Computed values

[MACE-MPA-0 (machine-learned potential)] Li4CdP2 (No. 166) (remark: without LO-TO splitting): highest-frequency Γ mode without LO–TO splitting = 374 1/cm
[SevenNet-l3i5 (machine-learned potential)] CrCo2PtN (No. 123): second-order elastic constant C44 = 63.56 GPa, Poisson's ratio νH in the Hill approximation = 0.359, speed of sound (longitudinal, polycrystalline) = 5.598 km s⁻¹, transverse wave speed cT in a polycrystalline solid = 2.623 km s⁻¹, Debye temperature (elastic) = 393.6 K